DFT results

WC predicts that the Al2InP3(11-20) surface (P3m1, No. 156) (8.0 Å thick) has an E_vac − E_VBM of 5.59 eV. PBEsol gives the Ga2InAsSb2(11-20) surface (P3m1, No. 156) (6.5 Å thick) an E_vac − E_VBM of 4.73 eV. LDA predicts that the germanium diselenide(110) surface (I-42d, No. 122) (8.5 Å thick) has an E_vac − E_VBM of 6.19 eV. PBEsol predicts that the CoMoSi(110) surface (F-43m, No. 216) (7.8 Å thick) has an E_vac − E_VBM of 4.86 eV. PBE predicts that the (11-20) surface of SrHfCO (R3m) (5.2 Å film) has an E_vac − E_VBM of 2.87 eV. r²SCAN+D3(BJ) predicts that the (11-20) surface of ScInAl2N4 (P3m1) (5.0 Å film) has an E_vac − E_VBM of 4.86 eV. PBEsol predicts that the (11-20) surface of Cu2InGaO4 (P-3m1) (6.3 Å film) has an E_vac − E_VBM of 4.91 eV. r2SCAN gives the ordered Mg0.8Zn0.2O(100) surface (C2/m, No. 12) (17.2 Å thick) an E_vac − E_VBM of 4.44 eV. LDA predicts that the rutile germania(110) surface (12.7 Å thick) has an E_vac − E_VBM of 8.22 eV. HSE06@PBE predicts that the (11-20) surface of wurtzite SiGe (P63mc) (3.9 Å film, hydrogen-capped) has an E_vac − E_VBM of 5.95 eV. AM05 gives the In5Sb4Bi(100) surface (Imm2, No. 44) (9.3 Å thick) an E_vac − E_VBM of 4.31 eV. PBEsol gives a (110) slab of zinc oxide (thickness of about 9 Å, with substitution of the outermost Zn by Mg) an E_vac − E_VBM of 4.32 eV. LDA predicts that a nanosheet of CaMgCl4 (P2/m, No. 10) (2-layer-thick film) has an E_vac − E_VBM of 8.25 eV. rSCAN predicts that a nanosheet of ordered MoSe0.5S0.5Te (remark: doubtful) has an E_vac − E_VBM of 5.96 eV. r2SCAN predicts that the gallium(III) sulfide(100) surface (Imm2, No. 44) (12.6 Å thick) has an E_vac − E_VBM of 6.24 eV. HSE06@PBE predicts that the diamond cubic silicon(311) surface (H-passivated thin film, t = 9.8 Å) has an E_vac − E_VBM of 5.36 eV. HSEsol gives the magnesium metagermanate ilmenite(0001) surface (13.8 Å thick) an E_vac − E_VBM of 7.14 eV. In experiments on the (110) surface of GaAs (F-43m), the ionisation energy is 5.48 eV (single crystal, (110) face, 1x1 surface). SCAN gives the zinc-blende gallium arsenide(110) surface (16.1 Å thick) an E_vac − E_VBM of 5.11 eV. r²SCAN+D3(BJ) gives a nanosheet of P-gold(I) bromide (3-layer-thick film) an E_vac − E_VBM of 5.50 eV. PBE gives the ordered GeS0.5Te0.5(010) surface (Cm, No. 8) (16.1 Å thick) an E_vac − E_VBM of 4.89 eV. PBE predicts that the BiNa2SbO4(100) surface (C2, No. 5) (14.7 Å thick) has an E_vac − E_VBM of 5.52 eV. HSE06@PBE gives the (100) surface of HfO2 (P42/nmc) (5.4 Å film) an E_vac − E_VBM of 6.01 eV. PBE gives the Zn2MgO3(11-20) surface (P3m1, No. 156) (6.4 Å thick) an E_vac − E_VBM of 5.66 eV. LDA predicts that the (11-20) surface of HgGaAlO4 (R3m) (7.8 Å film) has an E_vac − E_VBM of 6.82 eV. PBE gives the (11-20) surface of ScTiCN (R3m) (6.2 Å film) an E_vac − E_VBM of 3.47 eV. HSE06@PBE predicts that a nanosheet of ordered SnS0.5Se0.5 (Pmc2_1, No. 26) (4-layer-thick film) (remark: doubtful) has an E_vac − E_VBM of 4.74 eV. r2SCAN gives the Zn2BeSSe2(11-20) surface (P3m1, No. 156) (5.7 Å thick) an E_vac − E_VBM of 6.17 eV. r²SCAN+rVV10 predicts that the wurtzite cadmium oxide(11-20) surface (5.5 Å thick) has an E_vac − E_VBM of 5.90 eV. PBE+D3(BJ) predicts that a nanosheet of ordered MoSSe0.5Te0.5 (Cm, No. 8) (2-layer-thick film) (remark: doubtful) has an E_vac − E_VBM of 3.84 eV. PBEsol predicts that the (11-20) surface of Si2GeSn (R3m) (4.1 Å film, hydrogen-capped) has an E_vac − E_VBM of 4.99 eV. HSE06 predicts that the B2NP(11-20) surface (R3m, No. 160) (8.7 Å thick) has an E_vac − E_VBM of 5.33 eV. In experiments on BaS (cubic, Fm-3m), the ionisation energy is 4.9 eV (298 K, photoelectric threshold). LDA predicts that the rock-salt barium sulfide(110) surface (Fm-3m, No. 225) (13.3 Å thick) has an E_vac − E_VBM of 4.03 eV.